Calculated properties

| Formula | System | Functional | Remark | ICOHP(H-Pt), mean for added H bonded to 1 Pt [eV] | Average H–Pt ICOBI of added H atoms coordinated to 1 Pt |
|---|---|---|---|---|---|
| Pt(111) + 3.7 H/nm² (adsorbed on the bare surface) | in-plane supercell area: 0.80 nm2 | r2SCAN+rVV10 | from a provisional projection; r2SCAN+rVV10's magnetism here may be an artefact | -3.85 | 0.65 |